Calculated properties

partially F-substituted Si(111):Cl (one Cl per top Si atom, 7.8 Cl nm⁻² exchanged for F), removal of one surface atom as SiF(g), 1.15 nm^2 surface supercell by RPBE//r²SCAN+rVV10 (remark: not checked against measurements; an upper bound) => minimum removal energy over the sites sampled, any ligands coming from the surface 4.97 eV